First-principles data

DFT (r2SCAN) predicts that a neutral N interstitial defect in Rh<sub>3</sub>Pt in #221 (32-atom cell, Pt-rich) has an E<sub>f</sub> of 1.54 eV.
DFT (r2SCAN) predicts that a neutral Al vacancy (site 3 of 3) in FeIr4Al3 in P4/mmm (32-atom cell, from the pure elements) has an E<sub>f</sub> of 2.24 eV.
WC predicts that a neutral Ga-site vacancy (site 3 of 5) in Ba<sub>2</sub>CuGa<sub>7</sub> in #99 (30-atom cell, from the pure elements) (remark: doubtful: it includes the strain energy of another functional's geometry) has an E<sub>f</sub> of 1.54 eV.
hybrid DFT (HSE06) predicts that a neutral Sb-on-Ga antisite (site 6 of 7) in Ga7As2Sb5 in Cm (42-atom cell, from the pure elements) (remark: doubtful: it includes the strain energy of another functional's geometry) has an E<sub>f</sub> of 1.70 eV.
r2SCAN+SOC gives neutral interstitial Ge in GeSi<sub>3</sub>C<sub>3</sub>Sn in #156 (48-atom cell, from the pure elements) (remark: doubtful: it includes the strain energy of another functional's geometry) an E<sub>f</sub> of 1.60 eV.
DFT (r2SCAN) predicts that a neutral Al-site vacancy in FeCoAl<sub>2</sub> in #123 (under +2.25% of biaxial strain in the (001) plane, 32-atom cell, from the pure elements) (remark: doubtful: it includes the strain energy of another functional's geometry) has an E<sub>f</sub> of 2.67 eV.
OFR2 predicts that neutral antisite Se on the Hg sublattice (site 3 of 3) in CdHg<sub>6</sub>SeTe<sub>6</sub> in #44 (28-atom cell, from the pure elements) (remark: doubtful: it includes the strain energy of another functional's geometry) has an E<sub>f</sub> of 1.35 eV.
rev-vdW-DF2 predicts that a neutral Si vacancy (site 2 of 5) in Sn3Si5 in Pm (32-atom cell, Sn-rich) (remark: doubtful: it includes the strain energy of another functional's geometry) has an E<sub>f</sub> of 1.49 eV.
WC predicts that a neutral Au-site vacancy (site 3 of 3) in Ca<sub>6</sub>Au<sub>5</sub>Cu in #65 (36-atom cell, from the pure elements) (remark: doubtful: it includes the strain energy of another functional's geometry) has an E<sub>f</sub> of 1.53 eV.
WC gives a neutral K-site vacancy (site 2 of 2) in ferroelectric alpha-potassium tetrabromozincate (28-atom cell, from the pure elements) (remark: doubtful: it includes the strain energy of another functional's geometry) an E<sub>f</sub> of 4.86 eV.
hybrid DFT (HSE06) gives neutral antisite Se on the Mn sublattice in LiZrMn<sub>2</sub>Se<sub>6</sub> in #164 (30-atom cell, from the pure elements) (remark: doubtful: it includes the strain energy of another functional's geometry) an E<sub>f</sub> of 2.49 eV.
DFT-PBEsol predicts that neutral antisite As on the In sublattice (site 5 of 5) in In<sub>5</sub>AlAs<sub>6</sub> in #156 (36-atom cell, from the pure elements) has an E<sub>f</sub> of 1.61 eV.